Calculated properties

Compound & Space group & Case & experiment & Theory & Result \\
\hline
(11$\bar{2}$0) Al$_{2}$Y$_{4}$La surface & R$\bar{3}$m & 8.0 Å film & - & r2SCAN & γ$_{surf}$ 1.07 J/m² \\
zirconium tungstate (ZrW$_{2}$O$_{8}$) & Pmn2$_{1}$ & Se$_\text{O}$ (site 4 of 6), 1 in 32 & undoped ZrW2O8 (P213): band gap = 4.0 eV (powder) & HISS & calculated maximum gap around the Fermi energy 3.704 eV; calculated gap between the highest occupied and lowest unoccupied levels 3.704 eV \\
La$_{8}$AsTe$_{4}$S$_{3}$ & R$\bar{3}$m & As$_\text{i}^{0}$, 32-atom cell, from the pure elements & - & PET-OMAD-S (machine-learned potential) & E$_{form}$ 1.33 eV \\
NbSc$_{2}$LiN$_{4}$ & Fmm2 & V$_\text{N}^{0}$ (next to 2 Li, 2 Nb and 2 Sc), 32-atom cell & - & r²SCAN+D3(BJ)-ATM & total spin magnetic moment of the cell 1.014 μ_B; highest spin moment of any atom 0.038 μ_B \\